Calculated properties

gaseous HfCl(OH)3 (name: chlorotrihydroxohafnium) was studied in G0W0@ωB97X-D3(BJ)//ωB97X-D3(BJ) (remark: not checked against measurements), where its E$_B$ of occupied level 7 (numbered from the HOMO, degenerate levels grouped) equals 17.1 eV, its E$_B$ of occupied level 8 (numbered from the HOMO, degenerate levels grouped) equals 17.6 eV, its E$_B$ of occupied level 9 (numbered from the HOMO, degenerate levels grouped) equals 23.8 eV and its E$_B$ of occupied level 10 (numbered from the HOMO, degenerate levels grouped) equals 30.5 eV. Within HSE06 on r2SCAN geometries, an O atom (bonded to 2 In and 1 Ga; to 3 In and 1 Ga without the defect; 3.07 Å from the defect) at an O vacancy (charge +2; the missing O was bonded to 3 In and 1 Ga; nearest metals In at 2.0 Å, In at 2.1 Å, Ga at 2.3 Å, In at 2.5 Å and Ga at 3.3 Å) in a-In-Ga-O (cation ratio In:Ga = 1:1) (remark: such values missed their lab check; a learned potential made the glass) is found to have a ¹⁷O C_Q of 5.37 MHz. Within r2SCAN on r2SCAN+rVV10 geometries, polar orthorhombic Pca2₁ ZrO$_2$ with an O vacancy at the 180° domain wall on (010) (tetragonal mode preserved across the wall, polar layers in registry, charge state 0, defect at (0.25, 0.25, 0.25) in the nonpolar parent cell, 4-fold coordinated O site, one defect per 54 Å² of wall) (remark: not checked against measurements) is found to have a domain-wall binding energy of the defect (positive = bound) of -0.015 eV and an absolute difference in defect energy between the two domains of 0.002 eV. Chromium diffusing by the vacancy mechanism in Ru$_2$Al$_3$ in I4/mmm, tetragonal (substitutional on the Al site, paired with V_Al) was studied in optB86b-vdW on r2SCAN geometries, where its magnetic moment of Cr in the lowest-energy state equals 0.68 μ_B.